Simulation summary

When interstitial niobium in potassium triniobate in No. 63 is calculated with HSE06, the (5+/4+) CTL above the VBM is 3.14 eV, the (5+/4+) CTL below the CBM is 0.98 eV, the (4+/3+) CTL above the VBM is 3.14 eV and the (4+/3+) CTL below the CBM is 0.98 eV.
When the (100) surface of CrH2 in I4/mmm (ending in half a plane of CrH2 over CrH2) is calculated with r2SCAN, the specific surface energy is 0.9 J m-2.
We ran HSE06 on the complex formed by the gallium vacancy and zinc incorporated on the gallium sublattice in hexagonal gallium nitride (remark: Zn_Ga–v_Ga(0) can rearrange into a lower defect; the host may rearrange around Zn_Ga–v_Ga(0); Zn_Ga–v_Ga can rearrange into a lower defect) and found that its association energy (energy cost of separating the pair) for Zn_Ga (q = -1) + V_Ga (q = +1) ⇌ (Zn_Ga–V_Ga) (q = 0) is 0.84 eV.
Measurements on Ga2O3 (β, C2/m) find a defect level above the valence band of 0.165 eV (film, for N, acceptor). When nitrogen incorporated on the oxygen sublattice in Rh2O3(II)-type gallium(III) oxide (crystallographic site 8d, x/a = 0.15, y/b = 0.39, z/c = 0.4) is calculated with r2SCAN with HSE06 band edges (remark: further charges may be stable), the (0/−) CTL above the VBM is 2.32 eV and the (0/−) CTL below the CBM is 1.98 eV.
We ran HSE06 on the cadmium vacancy in Cd₂GeP₄ in No. 62 (remark: further charges may be stable) and found that its (0/−) CTL above the VBM is 0.04 eV, its (0/−) CTL below the CBM is 1.22 eV, its (−/2−) CTL above the VBM is 0.16 eV and its (−/2−) CTL below the CBM is 1.10 eV.
We ran r2SCAN+rVV10 on TlRuBr6 in C2/m and found that its monolayer thickness between outermost atomic centers is 3.54 Å, its bulk interlayer spacing is 5.48 Å and its minimum interlayer atom–atom distance is 3.68 Å.
When the complex formed by magnesium incorporated on the scandium sublattice and fluorine incorporated on the oxygen sublattice in bixbyite scandia is calculated with PBE0 (remark: a level of F_O–Mg_Sc(-2) may be missing), the (0/2−) CTL above the VBM is 6.00 eV.
We ran r2SCAN with HSE06 band edges on the tellurium vacancy in Be₅Te₃Se₂ in No. 119 (4f position, fractional coordinates 0, 0.5, 0.64) and found that its zero-phonon line (ZPL) for electron capture at q = +1 is 1.38 eV, its E_rel (e⁻ capture at q = +1) is 0.58 eV, its mean phonon energy ħω for electron capture at q = +1 is 27 meV, its Huang–Rhys factor S (lower bound, electron capture, q = +1) is 21.0, its classical barrier for electron capture by multiphonon emission at a center of charge +1 is 0.28 eV and its free-to-bound emission peak (radiative electron capture, initial q = +1) is 0.80 eV.
We ran r2SCAN on a small electron polaron in rock salt scandium nitride in No. 225 (remark: no self-trapped carrier was found) and found that its polaron binding energy is 0.00 eV.
We ran r2SCAN with HSE06 band edges on antimony incorporated on the tin sublattice in Ta₂FePtSn₂ in No. 122 (in the growth regime where the defect forms most readily) (remark: further charges may be stable) and found that its formation energy (EF = Eg/2) is 0.31 eV.
We ran r2SCAN on the (10-10) surface of Zr6SiSb2 in P-62m (ending in Zr over Sb) and found that its specific surface energy is 1.5 J m-2.
When NiFe₅O₈ in No. 166 is calculated with r2SCAN, the shortest Fe–O bond length is 1.88 Å and the shortest Ni–O bond length is 2.05 Å.
We ran HSE06 on S vacancy in MgS in R3m (site 3a at 0 0 0.31) (remark: further charges may be stable) and found that its (2+/0) CTL above the VBM is 2.45 eV, its (2+/0) CTL below the CBM is 2.08 eV, its (0/−) CTL above the VBM is 4.47 eV and its (0/−) CTL below the CBM is 0.06 eV.
When the platinum vacancy in platinum(II) sulfide in No. 131 is calculated with r2SCAN with HSE06 band edges, the number of unpaired spins in charge state 0 is 0.00, the number of unpaired spins in charge state -1 is 1 and the number of unpaired spins in charge state -2 is 0.00.
We ran r2SCAN on the (0001) surface of Ti3O in P-31c (ending in half a plane of O over 3 Ti) and found that its specific surface energy is 2.0 J m-2.
When Te on As's site next to interstitial H in zinc-blende AlAs in F-43m is calculated with HSE06, the association energy (energy cost of separating the pair) for EF = Ev + Eg/2 is 0.79 eV, the association energy (energy cost of separating the pair) for n-type limit, EF = Ec is 0.79 eV and the association energy (energy cost of separating the pair) for neutral pair from neutral constituents is 2.41 eV.
When a BaAu₂Sn₂(001) slab in No. 129 (top layer Au, then 2 Sn) is calculated with r2SCAN, the work function is 4.7 eV.
When F on Se's site in Ag2ZnSiSe4 in I-4 is calculated with HSE06, the (+/0) CTL above the VBM is 1.95 eV and the (+/0) CTL below the CBM is 0.02 eV.
We ran HSE06 on Al on Zn's site in MgZn3O4 in Cm (site 2a at 0.75 0 0.41) and found that its (+/0) CTL above the VBM is 3.02 eV and its (+/0) CTL below the CBM is 0.05 eV.
We ran r2SCAN+rVV10 on the neutral tellurium vacancy in tin(II) telluride in No. 62 (in the tellurium-rich limit) and found that its net moment change is 0.0 μB.
We ran r2SCAN on a Ba₅Sn₃(001) slab in No. 140 (top layer a half-occupied layer of Sn, then 2 Ba) and found that its work function is 3.2 eV.
We ran r2SCAN with HSE06 band edges on beryllium incorporated on the boron sublattice in MgB₂C₂ in No. 64 (Wyckoff site 8f, x = 0, y = 0.09, z = 0.22, optimal growth conditions for forming this defect) (remark: further charges may be stable) and found that its formation energy (EF = Eg/2) is 2.26 eV.
We ran r2SCAN on a Cs₉Tl₄O₃(110) slab in No. 197 (top layer Cs (out of CsO), then Tl, Cs, TlO and Cs₂Tl₄) and found that its work function is 1.9 eV.
We ran HSE06 on magnesium incorporated on the gallium sublattice in gallium fluoride in No. 167 (remark: further charges may be stable) and found that its (0/−) CTL above the VBM is 1.31 eV and its (0/−) CTL below the CBM is 6.44 eV.